First-principles data

With DFT (PBEsol), we obtain for Pb3ZrNb2O9 in Cmmm (+2.4% biaxial strain in the (001) plane) a N(E) within ~0.4 eV of EF of 0.327 states/eV per atom and an average in-plane stress (tensile positive) of 7.966 GPa.